Within r2SCAN, Li4O6SnTi (C2, no. 5) is found to have an electron effective mass m* of 2.50 m_0.
AsLi3Se4 (Pmn21, no. 31) was studied in r2SCAN, where its r2SCAN band gap before spin-orbit correction equals 1.69 eV.